Formula	Symmetry	Case	Theory	Remark	Result
N-doped monoclinic HfO2 (P21/c) with N on 3.12% of anion sites and charge-compensating vacancies on 1.56% of O sites	-	stress-free, Hf32O61N2 cell	HSE06	not checked against measurements	min(a_pc, b_pc, c_pc) 5.134 angstrom; middle pseudocubic lattice parameter 5.175 angstrom; pseudocubic long-axis length 5.302 angstrom
amorphous HfO2 with 6.7 OH per nm²	-	reaction O-H* + HfCp2Cl2 → O-Hf(C5H5)2Cl* + HCl (HfCp2Cl2 = dichlorobis(cyclopentadienyl)hafnium) at a full inhibitor layer of acetic acid (bound by AcOH + OH* → C2H3O2* + H2O; 6.7 per nm²), less one molecule per cell,, 1.19 nm² cell, gas at 10 Pa	transition-state theory on HSE06-D3(BJ)//r2SCAN+rVV10	not checked against measurements; a lower path may exist; a surface atom is drawn up, over an unknown barrier; an unconfirmed saddle; one patch of a glass that a learned potential made; with estimated vibrations	base-10 logarithm of the unimolecular rate constant from the adsorbed state in s⁻¹ at 250 °C -7.3
α-quartz SiO2	#154	phosphorus-fluorine pair (P_Si–F_O), charge 0	r2SCAN	such values missed their lab check	O 1s binding energy shift relative to defect-free bulk in the initial-state approximation (single atom 3.3 Å from the defect centre) 0.08 eV; Si 2p binding energy shift relative to defect-free bulk in the initial-state approximation (single atom 3.3 Å from the defect centre) -0.03 eV; O 1s binding energy shift relative to defect-free bulk in the initial-state approximation (single atom 3.5 Å from the defect centre) -0.11 eV; O 1s binding energy shift relative to defect-free bulk in the initial-state approximation (single atom 3.6 Å from the defect centre) -0.14 eV; O 1s binding energy shift relative to defect-free bulk in the initial-state approximation (single atom 3.8 Å from the defect centre) -0.01 eV; O 1s binding energy shift relative to defect-free bulk in the initial-state approximation (single atom 3.9 Å from the defect centre) 0.03 eV
He–Co pair (neutral atoms, isolated)	-	lowest electronic state found, head-on collision, by centre-of-mass energy	scalar-relativistic r2SCAN	not checked against measurements; r2SCAN's free Co atom has a configuration that isn't the lowest in CCSD(T)	distance of closest approach at 1 eV 1.465 angstrom; distance of closest approach at 3 eV 1.202 angstrom; distance of closest approach at 10 eV 0.962 angstrom; distance of closest approach at 30 eV 0.753 angstrom; distance of closest approach at 100 eV 0.529 angstrom
P substituting for Ni at the Σ3 (111)[1-10] symmetric tilt grain boundary in CsCl-type NiAl	-	3.52 solute atoms per nm²	PBEsol + Landauer transport	the same calculation in r2SCAN missed its lab check on pure metals' clean boundaries; may not be converged	Δγ_GB (specific resistance change from the clean GB) 0.417 fΩ m²; specific resistance 1.10 fΩ m²; average probability of electron reflection 54.4 %; ballistic Landauer conductance per unit area 0.4958 ×10¹⁵ S/m²
the gas-phase reaction Ge(NMe2)4 → GeH(NMe2)3 + MeN=CH2	-	-	CCSD(T)//PBE0-D3(BJ)	not checked against measurements	ΔrH(298 K) 114.4 kJ/mol
Al atom dissolved interstitially in amorphous SiO2	-	mean over cells' lowest sites	PBEsol on r2SCAN geometries	not checked against measurements; a learned potential made the glass	transition level ε(+3/+1) measured from the VBM 1.35 eV; transition level ε(+1/0) measured from the VBM 3.90 eV
wurtzite-type AlN with lanthanum substituted on 33.3% of the cation sites	-	(0001) film at 0% biaxial strain, one quasi-random Al32La16N48 cell	r2SCAN	not checked against measurements	lattice parameter a 3.386 angstrom; c-axis length 5.410 angstrom
zinc-blende GeSi	-	magnesium replacing germanium (Mg_Ge), ordered model, charge -2, no free-carrier scattering, 1e20 defects/cm³	HSE06 (partly with r2SCAN force constants) + T-matrix and Boltzmann transport	the same calculation in r2SCAN missed its lab check on dopants that give free carriers; the change in the bonds probably reaches beyond the atoms calculated; the real, disordered material conducts heat much less well	average mass-only phonon-defect scattering rate at 0.5 THz 0.0041 ns⁻¹; average mass-only phonon-defect scattering rate at 1 THz 0.066 ns⁻¹; average mass-only phonon-defect scattering rate at 1.5 THz 0.34 ns⁻¹; average mass-only phonon-defect scattering rate at 2 THz 1.2 ns⁻¹; average mass-only phonon-defect scattering rate at 3 THz 11 ns⁻¹; average mass-only phonon-defect scattering rate at 4 THz 45 ns⁻¹
thermal ALD of RhSi on Si-terminated MnP-type RhSi(011) (axes b < a < c) from Rh(CH2CHCH2)3, then Si3H8	-	doses: 10 Pa for 2 s then 100 Pa for 10 s, with 5 s purges	a mean-field microkinetic model on r2SCAN+rVV10//rev-vdW-DF2 (worse than guessing on published processes)	this model missed its lab check; growth from the precursor alone may be false; the precursor already loosens a ligand as it lands; the model has no sink for the precursor's carbon, so any that stays limits growth; no growth of RhSi, with solid SiC favoured; that may be false, as this functional puts deposition too far uphill	net Rh loading per cycle at T = 100 °C 0.12 atoms/nm²; net Si loading per cycle at T = 100 °C 0.17 atoms/nm²
Fe–As pair (neutral atoms, isolated)	-	lowest electronic state found, relative to the separate atoms	scalar-relativistic r2SCAN	not checked against measurements	interaction potential at an internuclear distance of 0.25 Å 8972.4 eV; interaction potential at an internuclear distance of 0.3 Å 5854.7 eV; interaction potential at an internuclear distance of 0.35 Å 4011.7 eV; interaction potential at an internuclear distance of 0.4 Å 2705.5 eV; interaction potential at an internuclear distance of 0.45 Å 1877.6 eV; interaction potential at an internuclear distance of 0.5 Å 1346.3 eV
B2 AlRu	#221	(001) top surface, current in that plane and perpendicular to [100], single crystal with fully diffuse surfaces	r2SCAN + a Boltzmann size-effect model	not checked against measurements; its bulk resistivity comes from a calculation that missed its lab check	thin-film resistivity at 295 K and 5 nm thickness 10.3 micro-ohm cm; thin-film resistivity at 295 K and 10 nm thickness 8.54 micro-ohm cm; thin-film resistivity at 295 K and 20 nm thickness 7.58 micro-ohm cm